Simulation summary

Calculations on Sn2PbSiO8 [Cmm2, no. 35] (at the lattice parameters of Sn2GeSiO8) with HSE yield a calculated E_g^dir of 3.375 eV.

With r²SCAN, we obtain for HgSnF6 [R-3, no. 148] (at the lattice parameters of HgPbF6) a calculated E_g^dir of 3.124 eV.

With PBEsol+D3, we obtain for GaAl2Sb3 [I-4m2, no. 119] (under 1.5 GPa pressure) a calculated E_g^dir of 0.895 eV.

Calculations on In2C3N6 [C2/m, no. 12] (-3% uniaxial strain parallel to [100]) with HSE yield a calculated E_g^dir of 3.087 eV.